DFT results

compound & space group & case & theory & remark & result \\
\hline
zinc-blende carborundum & - & manganese dopant on a silicon site (Mn$_{\mathrm{Si}}$), energetically preferred configuration in each charge state & DD-r2SCAN & not checked against measurements & diagonal component of the isotropic elastic dipole tensor, P$_{11}$ = P$_{22}$ = P$_{33}$ (charge state +1, E$_{F}$ at VBM, positive for lattice expansion) 1.9 eV \\
fcc Ir & Fm-3m & Ta on Ir's site & r2SCAN meta-GGA & the same calculation in PBEsol missed its lab check & isotropic elastic dipole (positive for lattice expansion) 6.8 eV \\
diamond-cubic germanium & - & substitutional arsenic dopant (As$_{\mathrm{Ge}}$), energetically preferred configuration in each charge state & DD-r2SCAN & - & diagonal component of the isotropic elastic dipole tensor, P$_{11}$ = P$_{22}$ = P$_{33}$ (charge state +1, E$_{F}$ at VBM, positive for lattice expansion) 1.2 eV \\
B2 NiAl & Pm-3m & Ga on Ni's site & DFT (PBEsol) & not checked against measurements & isotropic elastic dipole (positive for lattice expansion) 7.1 eV \\
fcc gold & - & oxygen interstitial (O$_{\mathrm{i}}$), at the lowest point of the migration energy curve & DFT (PBEsol) & this method missed its lab check & isotropic elastic dipole (positive for lattice expansion) 15.2 eV \\
bcc Fe & Im-3m & Be on Fe's site & DFT (PBEsol) & the same calculation in RPBE missed its lab check & isotropic elastic dipole (positive for lattice expansion) -4.7 eV \\
zinc-blende InP & F-43m & Li on In's site, in its lowest form at each charge & DD-r2SCAN & - & diagonal component of the isotropic elastic dipole tensor, P$_{11}$ = P$_{22}$ = P$_{33}$ (charge state -2, E$_{F}$ at VBM, positive for lattice expansion) -3.5 eV \\
fcc copper & - & substitutional molybdenum dopant (Mo$_{\mathrm{Cu}}$) & r2SCAN meta-GGA & the same calculation in PBEsol missed its lab check & isotropic elastic dipole (positive for lattice expansion) 5.8 eV \\